1. monoclinic Y6SbAs2Se3 (C2/m): r²SCAN+rVV10 permittivity at 633 nm (ε1) 4.2, permittivity at 633 nm (ε2) 2.6
2. La3Sn7 (Cmmm): r²SCAN permittivity at 633 nm (ε1) -4.7, permittivity at 633 nm (ε2) 21
3. orthorhombic HoIrSi (Pnma): r²SCAN permittivity at 633 nm (ε1) 6.3, permittivity at 633 nm (ε2) 13
4. monoclinic TaWSi4 (C2/m): r²SCAN permittivity at 633 nm (ε1) 20, permittivity at 633 nm (ε2) 11
5. Sr3Mg4Au4 (Immm): r²SCAN permittivity at 633 nm (ε1) -13, permittivity at 633 nm (ε2) 11
6. Mg2Ir3Sn (P-3m1): r²SCAN permittivity at 633 nm (ε1) -0.17, permittivity at 633 nm (ε2) 18
7. orthorhombic CaHf2N3 (Immm): r²SCAN permittivity at 633 nm (ε1) 2.8, permittivity at 633 nm (ε2) 4.7
8. tetragonal Sr2AuZn4Sn3 (P-4m2): r²SCAN permittivity at 633 nm (ε1) 9.0, permittivity at 633 nm (ε2) 24
9. orthorhombic Mg8RhIr2 (Immm): r²SCAN permittivity at 633 nm (ε1) -6.4, permittivity at 633 nm (ε2) 20
10. FeRhPt (Cmcm): r²SCAN permittivity at 633 nm (ε1) -11, permittivity at 633 nm (ε2) 35
11. tetragonal MgZrIr2 (P4/mmm): r²SCAN permittivity at 633 nm (ε1) -4.6, permittivity at 633 nm (ε2) 25
12. YMgPd4In2 (R-3m): r²SCAN permittivity at 633 nm (ε1) -7.5, permittivity at 633 nm (ε2) 12